DFT-r2SCAN run on ZnScSe (space group No. 129) finished: V/N = 19.4 Å³ per atom
HSE06 with spin-orbit coupling run on CsPbF3 (space group P4mm) finished: HSE06 k-linear spin-splitting coefficient at the CBM = 1.40 eV Å, HSE06-calculated overall uniaxial share of spin polarisation at the conduction band edge = 50 %, difference between the minimum direct gap and the fundamental gap (HSE06+SOC) = 0.01 eV, overall weight of one spin axis in the VB-edge spin texture with the HSE06 hybrid functional = 50 %, HSE06 VBM valley splitting = 0.000 meV, proportion of Rashba-type spin texture at the CB edge calculated with HSE06 = 100 %
Boltzmann equation in r²SCAN run on SnO2 (space group No. 12), temperature: 300 finished: κl,avg (300 K, phonon BTE, r2SCAN) = 26.32 W m-1 K-1, lattice thermal conductivity along the least conductive direction at 300 K (r2SCAN) = 16.21 W m-1 K-1, κph anisotropy (most conductive over least conductive direction) at T = 300 K in r2SCAN = 2.7, mean fractional phonon linewidth ⟨Γ/ω⟩ at T = 300 K from r²SCAN = 0.7 %, relative coherence contribution to the lattice thermal conductivity at 300 K (BTE, r2SCAN) = 1.55 % [observed: SnO2 (P42/mnm): thermal conductivity 30.3 W/(m K) (ceramic, 311 K, 98% SnO2, bulk density 6.62 g/cm3)]
DFT-HSE06 run on SrScHf4Pt4Cu2Sn5Sb (space group No. 156) finished: computed smallest direct gap = 0.54 eV
DFT-r2SCAN run on SiO2 (space group No. 122) finished: shear elastic modulus = 32 GPa, Young modulus = 68 GPa [observed: SiO2 (amorphous): Young's modulus 72.4 GPa (fiber); SiO2 (amorphous, fused quartz): shear modulus 31 GPa (293 K)]
DFT-HSE06 run on YWB4 (space group No. 55) finished: computed Eg = 0.41 eV
DFT-r2SCAN run on Ca4LaBi3O (space group No. 123), (001) surface plane finished: E_surf = 0.44 J m⁻²
an independent-particle absorption spectrum (r²SCAN, shifted to HSE06's gap) run on Ta2O3Cl3 (space group No. 65), gap: HSE06, wavelength: 605, thickness: 500 finished: computed blueshift of the optical absorption onset from the electronic band gap = 2.59 eV, 605 nm refractive index = 2.05, refractive-index anisotropy at 605 nm = 0.269
r²SCAN, of the electrons alone, at long wavelengths run on TiSnF6 (space group No. 1) finished: optical birefringence = 0.093, index of refraction = 1.721
DFT-r2SCAN run on CuAuO3 (space group No. 9) finished: compression modulus = 107 GPa
DFT-r2SCAN run on CsIr2As2 (space group No. 139) finished: V/N = 24.1 Å³ per atom
DFT-r2SCAN run on Li8CuAg2AuSb4 (space group No. 121), (112) surface plane (remark: may be polar) finished: E_surf = 0.51 J m⁻²
DFT-r2SCAN run on Pt2In2As (space group No. 156) finished: formation enthalpy = -0.36 eV atom⁻¹
r²SCAN+rVV10 run on CuHg2GaTe4 (space group No. 121) finished: density ρ = 7.08 g/cc, energy relative to competing phases = 13 meV/atom, crystal binding energy relative to isolated atoms = 2.56 eV atom⁻¹
r²SCAN+U run on FeF3 (space group No. 227) finished: formation enthalpy = -2.61 eV atom⁻¹ [observed: FeF3 (D0_12, R-3c): formation enthalpy -1041.8 kJ/mol (298 K)]
r²SCAN+rVV10 run on CrMoSe4 (space group No. 6) finished: V/N = 20.3 Å³ per atom